Computed values

Task: estimate the DFT-PBEsol result for In₃GaAsBi₃ (R3m, rhombohedral) (remark: metallic, and in good metals electrons carry most of the heat; the lattice part leaves out scattering by electrons, so may be too high).
Answer: min. optical phonon freq. at Γ (imag. as negative) 20.40 cm-1, κ_l,avg (300 K) 2.231 W/(m·K), κ_ph(300 K) perpendicular to the c axis 2.537 W/(m·K) and lattice thermal conductivity (κ_xx + κ_yy + κ_zz)/3 at 300 K with one isotope per element 2.233 W/(m·K)

Q: What does DFT-PBEsol give for LiLuS2 (R-3m)?
A: The min. optical phonon freq. at Γ (imag. as negative) is 157.2 cm-1, the average high-frequency dielectric constant is 6.321, the κ_l,avg (300 K) is 3.623 W/(m·K), the κ_ph(300 K) perpendicular to the c axis is 4.773 W/(m·K), the lattice thermal conductivity in the c direction at 300 K is 1.323 W/(m·K) and the lattice thermal conductivity (κ_xx + κ_yy + κ_zz)/3 at 300 K with one isotope per element is 3.630 W/(m·K).